Computed values

| crystal | system | method | remark | ¹⁷O quadrupolar coupling constant C_Q [MHz] |
|---|---|---|---|---|
| am-InGaZnO₄ | O atom (bonded to 1 In, 1 Ga and 2 Zn; 3.28 Å from the defect) at an O vacancy (charge 0; the missing O was bonded to 1 In, 1 Ga and 1 Zn; nearest metals Ga at 1.8 Å, In at 2.1 Å, Zn at 2.4 Å, Ga at 2.8 Å and Ga at 3.2 Å) | HSE06 on r²SCAN geometries | such values missed their lab check; a learned potential made the glass; it may ionize in a larger cell | 1.76 |